Simulation summary

* YSc2N in R-3m, #166, (11-20)-oriented surface, 6.5 Å film: r2SCAN meta-GGA DOS within ~0.2 eV of EF 1.161 states/eV per atom